Simulation summary

AuBiTe (gold bismuth telluride), (001) thin film, film thickness ~10 Å, plane indexed on the ordered lattice, In replacing the outermost Bi atoms | GGA-PBEsol | average nearest-neighbor distance 2.742 Å | out-of-plane distance between the outermost atoms 8.666 Å | nearest-neighbour distance from a substitution site to the rest of the slab 2.653 Å
Hf-Ni-Zn compound HfNi3Zn2 (P-3m1, #164), (10-10) slab, t_film = 10.8 Å | r2SCAN meta-GGA | average nearest-neighbor distance 2.453 Å | slab thickness between the outermost nuclei 9.416 Å | closest atom–atom distance 2.343 Å
HfRu2Ge (hafnium ruthenium germanide) (Fm-3m, #225), (110) slab, t_film = 6.6 Å | r2SCAN meta-GGA | average nearest-neighbor distance 2.622 Å | slab thickness between the outermost nuclei 4.483 Å | closest atom–atom distance 2.562 Å
PdNb2S4Se2 (C2/m, #12), freestanding sheet, 1L nanosheet | r2SCAN+D3(BJ) | average nearest-neighbor distance 2.427 Å | out-of-plane distance between the outermost atoms 3.538 Å | unit cell dimension a 3.309 Å | unit cell dimension b 18.42 Å
IrRh3, (111) film, about 11 Å thick, with Co for the outermost Ir | GGA-PBEsol | average nearest-neighbor distance 2.613 Å | out-of-plane distance between the outermost atoms 8.634 Å | nearest-neighbour distance from a substitution site to the rest of the slab 2.587 Å
SrAg2GaGe (strontium silver gallium germanide) (I4mm, #107), (100) slab, t_film = 6.7 Å | GGA-PBEsol | average nearest-neighbor distance 2.684 Å | slab thickness between the outermost nuclei 5.037 Å | closest atom–atom distance 2.469 Å
Cs2Ge3Te5 (010) (C2/m, #12), t_film = 8.7 Å | r2SCAN meta-GGA | average nearest-neighbor distance 2.898 Å | slab thickness between the outermost nuclei 7.474 Å | closest atom–atom distance 2.552 Å
Hf5Mn4Ru (P4/mmm), (110) surface, 8.9 Å film | r2SCAN meta-GGA | average nearest-neighbor distance 2.707 Å | slab thickness between the outermost nuclei 7.250 Å | closest atom–atom distance 2.674 Å
ThOsSi3 (thorium osmium silicide) (I4mm, #107), (100) slab, t_film = 8.4 Å | r2SCAN meta-GGA | average nearest-neighbor distance 2.499 Å | slab thickness between the outermost nuclei 6.549 Å | closest atom–atom distance 2.306 Å
TbPo (110) (Fm-3m, #225), t_film = 9.0 Å | GGA-PBEsol | average nearest-neighbor distance 3.124 Å | slab thickness between the outermost nuclei 7.186 Å | closest atom–atom distance 3.065 Å
Cs2N3Br (100) (P4/mbm, #127), t_film = 9.4 Å | HSE06 hybrid DFT | average nearest-neighbor distance 2.260 Å | slab thickness between the outermost nuclei 7.844 Å | closest atom–atom distance 1.163 Å
NiSiP2 (11-20) (P3m1, #156), t_film = 5.2 Å | r2SCAN meta-GGA | average nearest-neighbor distance 2.152 Å | slab thickness between the outermost nuclei 4.110 Å | closest atom–atom distance 2.097 Å
Ba2Ag (Pnma), (010) surface, 9.5 Å film | r2SCAN meta-GGA | average nearest-neighbor distance 3.208 Å | slab thickness between the outermost nuclei 7.476 Å | closest atom–atom distance 2.864 Å
Ir-Sn compound Ir2Sn3 (C2/c, #15), (110) slab, t_film = 10.3 Å | r2SCAN meta-GGA | average nearest-neighbor distance 2.581 Å | slab thickness between the outermost nuclei 8.821 Å | closest atom–atom distance 2.559 Å
neptunium monotelluride (110) (Pm-3m, #221), t_film = 7.8 Å | GGA-PBEsol | average nearest-neighbor distance 3.136 Å | slab thickness between the outermost nuclei 5.505 Å | closest atom–atom distance 3.063 Å
TaFeGe (tantalum iron germanide) (Pnma, #62), (010) slab, t_film = 5.7 Å | GGA-PBEsol | average nearest-neighbor distance 2.421 Å | slab thickness between the outermost nuclei 4.360 Å | closest atom–atom distance 2.366 Å